Crystal & Space group & Case & Theory & Remark & Result \\
\hline
Si$_{11}$C$_{3}$ & Cm & - & GFN1-xTB (tight binding) & - & DOS near E$_{F}$ (about ±0.4 eV) 0.102 states/eV per atom \\
Y$_{2}$Au & Pnma & Cd replacing Au, 1 out of 8 & r2SCAN meta-GGA & - & DOS near E$_{F}$ (about ±0.4 eV) 0.770 states/eV per atom \\
La2Se2HF & P-6m2 & Ti substituting for La (next to 3 H), 1 in 8 & r2SCAN meta-GGA & doubtful & calculated width of the largest electronic gap close to E$_{F}$ 1.283 eV; calculated gap between the highest occupied and lowest unoccupied levels 0.316 eV \\
H$_{2}$MnOCl$_{2}$ & Pnma & (100) facet, t$_{film}$ = 4.4 Å & N12 & - & valence band maximum below the vacuum level 5.35 eV \\
MnSnSe4 & P2/m & sheet, 1 layer & r2SCAN+rVV10 & - & heat of formation -0.46 eV/atom \\
Li$_{2}$SiS$_{3}$ & Imm2 & - & DD-RSH-CAM & - & calculated band gap E$_{g}$ 3.38 eV \\
Ti$_{2}$RhSi$_{2}$ & C2/m & - & r2SCAN meta-GGA & - & smallest interatomic separation 2.302 Å \\
HfO2 & P42/nmc & Er substituting for Hf, 1 in 8 & PET-OMat-S+D3(BJ) (machine-learned potential) & - & ΔE$_{sub}$ 2.02 eV \\
BaGaSbF & P4/nmm & (100) facet, t$_{film}$ = 4.8 Å & DFT (PBEsol) & - & surface formation energy 0.52 J/m2 \\
Ta2RuFe3 & P63/mmc & (10-10) surface, 12.4 Å film & HSE12 & doubtful: it includes the strain energy of another functional's geometry & surface formation energy 2.51 J/m2 \\
Ca4Zn2N2BiSb & I4/mmm & - & TM & - & volume 20.1 Å^3/atom \\
Hf2Si & I4/mcm & Ru substituting for Hf, 1 in 16 & HSEsol & - & DOS near E$_{F}$ (about ±0.4 eV) 0.371 states/eV per atom \\
BeTe & F-43m & Ir substituting for Be, 1 in 27 & r2SCAN meta-GGA & - & unit cell dimension a 5.675 Å \\
Heusler FeCo$_{2}$Ga & - & (110) facet, t$_{film}$ = 8.0 Å & DFT (PBEsol) & - & WF 4.87 eV \\
Ru$_{2}$Co & P$\bar{3}$m1 & (0001) facet, t$_{film}$ = 18.9 Å & DFT (PBEsol) & - & DOS near E$_{F}$ (about ±0.2 eV) 1.508 states/eV per atom; spin polarisation of the electronic states near the Fermi level -2.38 %; maximum spin magnetic moment on a single atom 1.010 μ_B \\
Co$_{3}$NiSi$_{8}$ & C2/m & - & TM & - & DOS near E$_{F}$ (about ±0.4 eV) 0.273 states/eV per atom \\